## C3H4N2 binding to [Bi(H2O)8]³⁺ in water (giving [Bi(C3H4N2)(H2O)7]³⁺ + H2O), ligand, in any protonation state: pyrazole
ωB97M-V/SMD//B3LYP-D4 with 12 explicit outer waters results
remark: this method missed its lab check; the method's mean absolute error on like measurements is 1.8 log units
log K for binding at 25 °C: 3.4
standard Gibbs free energy of reaction at 25 °C: -19.3 kJ/mol